Calculated properties

crystal; system; method; remark; result
oxygen interstitial (O_i) in amorphous Ga-Zn oxide with Ga:Zn = 1:5; site optimized at q = 0 to a peroxide unit, with Zn neighbors 2.03, 2.04 and 2.06 Å from one O and 1.93 and 2.10 Å from the other; HSE; "a learned potential made the glass; not checked against measurements, and a related check on crystals missed; a single hole may be bound too weakly; one site in one model"; "E_CBM - E(0/-) 0.70 eV; E_CBM - E(-/2-) 1.16 eV; acceptor ionization energy (0/-) 1.88 eV; E(-/2-) - E_VBM 1.41 eV"
the gas-phase abstraction ZrF4 + H → ZrF3 + HF; -; transition-state theory with Eckart tunneling on r2SCAN-D4//ωB97X-D3(BJ); not checked against measurements; "log10 rate constant (cm3 molecule-1 s-1, 100 °C, high-P limit) -20.7; log10 rate constant (cm3 molecule-1 s-1, 200 °C, high-P limit) -18.3; log10 rate constant (cm3 molecule-1 s-1, 300 °C, high-P limit) -16.8; log10 rate constant (cm3 molecule-1 s-1, 400 °C, high-P limit) -15.7"
gaseous Al(OMe)2; name: dimethoxoaluminium; binary-encounter-Bethe (BEB) theory on Hartree-Fock orbitals with an ωB97M-V threshold; not checked against measurements; "total electron impact ionisation cross-section at 8 eV 0.00612 Å²; total electron impact ionisation cross-section at 10 eV 0.339 Å²; total electron impact ionisation cross-section at 12 eV 0.655 Å²; total electron impact ionisation cross-section at 15 eV 1.71 Å²; total electron impact ionisation cross-section at 20 eV 3.89 Å²; total electron impact ionisation cross-section at 30 eV 7.42 Å²"
bare W(110); reacted HfCp2Me2 (split into C10H10Hf (on W) and 2 × CH3 (on W)), coverage 0.88 per nm²; r2SCAN on r2SCAN+rVV10 geometries; other products may be lower; work function (WF) of the surface with the adsorbed species 3.39 eV
bare Ag(111) substrate; ordered monolayer of the thiol C10H5F17S (R-SH → RS* + ½ H2, R = 1H,1H,2H,2H-perfluorodecyl), 1-molecule cell, 3.47 molecules/nm²; rev-vdW-DF2; without the metal adatoms that real thiolates bind; "number of gauche torsions along the tails, Ng 0 per cell; average number of bonds formed with the substrate 3 per molecule; bond length ⟨r(S_mol–Ag_surf)⟩ 2.68 Å"
gas-phase reaction InMe2(OiPr) + HF → InMeF(OiPr) + CH4; -; PBE0-D3(BJ); -; "size of the imaginary frequency along the reaction coordinate at the transition state 953 1/cm; F···H separation in the TS structure for the bond undergoing scission 1.136 Å; In···C separation in the TS structure for the bond undergoing scission 2.352 Å; length of the incipient C-H bond at the first-order saddle point 1.448 Å; length of the incipient In-F bond at the first-order saddle point 2.253 Å"
amorphous Si28B6P4O75 (BPSG, 3 B : 2 P : 14 Si); reaction P-O + H2O → P-OH + H-O of one molecule with one P-O bond, one representative 1.56 Å P–O bond in a 147° P–O–Si linkage, with 4 O ligands on the attacked P and 1 P and 1 Si on the leaving O; r2SCAN+rVV10; "the glass is a bond-switching model; other bonds change too; the highest of 2 saddles; the H passes by way of another atom; a higher saddle may lie on the way"; zero-point vibrational energy (ZPVE) correction to the saddle-point energy relative to the free molecule and the gas-free glass 0.01 eV
amorphous In-Ga-Zn oxide (In:Ga:Zn = 2:1:2); "O atom (bonded to 3 In and 1 Ga; 3.19 Å from the defect) at an O vacancy (charge +2; the missing O was bonded to 3 In and 1 Zn; nearest metals In at 2.1 Å, Zn at 2.1 Å, In at 2.3 Å, In at 2.7 Å and In at 3.3 Å)"; LAK on r2SCAN geometries; "such values missed their lab check; a learned potential made the glass"; ¹⁷O quadrupolar coupling constant C_Q -4.09 MHz